tetragonal Mo2B(310) slab by DFT (r2SCAN) => surface energy 3.3 J/m2
PtRuTe4(102) slab in #14 by r²SCAN+rVV10 => surface energy 0.7 J/m2
CsAlAs2Se5 in P1 by DFT (r2SCAN) => volume 32 Å³/atom
Ba2ScMoO6 in #139 by r²SCAN+U => bulk modulus 159 GPa
AgAlSiTe4 in I-4 by evGW0 => calculated band gap 2.2 eV
Sc17TaMo2TcO36 in P1, (001) surface by DFT (r2SCAN) => surface energy 0.9 J/m2
CsYH4 in #127 by DFT (r2SCAN) => formation energy -0.4 eV/atom
Sm2Ni2Si2I in #115 by DFT (PBEsol) => energy to lift an f electron into the empty bands, in the Hubbard-I limit 5.7 eV